Simulation summary

Formula	Space group	System	Method	Remark	Result
CrN6NbTi4	P-3m1	[0001] axis strained uniaxially by -1%	PBEsol	doubtful	N(E) within ~0.4 eV of EF 0.433 states/eV per atom; max. atomic spin moment ms 2.064 μB; E_strain 1.112 meV/atom
HfN3Zr2	P-3m1	-	PBE	-	N(E) within ~0.4 eV of EF 0.261 states/eV per atom
BaNbO3	P6_3/mmc	cell parameters taken from BaRuO3	PBEsol	-	N(E) within ~0.4 eV of EF 0.244 states/eV per atom
Al3As8B5	Pm	at 4 GPa	rev-vdW-DF2	-	N(E) within ~0.4 eV of EF 0.191 states/eV per atom
CCl12Ga7	R-3	-	r²SCAN+D4	-	N(E) within ~0.4 eV of EF 0.137 states/eV per atom
ordered HgSnSTe0.5Se0.5	Pmm2	-	PBEsol	-	N(E) within ~0.4 eV of EF 0.351 states/eV per atom
NiAs2 (nickel diarsenide)	Pa-3	cell parameters taken from PtAs2	PBE	-	N(E) within ~0.4 eV of EF 0.428 states/eV per atom
Si4TaTi	P2_1/m	-	LAK	-	N(E) within ~0.4 eV of EF 0.359 states/eV per atom